Calculated properties

HSE06 hybrid DFT gives the Zn-for-Al substitution at a threefold Al bonded to three N, close to the interface between Si3N4 and the polar faces of Al0.25Ga0.75N (0.7 Å into the Al0.25Ga0.75N from interface 1, the metal face, (0001), of Al0.25Ga0.75N against Si3N4) (remark: one site in one model; a hybrid's energy for a metal is a doubtful reference; not checked against measurements) a passivation reaction energy (negative if exothermic) exchanging atoms with hcp Zn and fcc Al (Fermi level at mid-gap of Al0.25Ga0.75N) of 1.96 eV.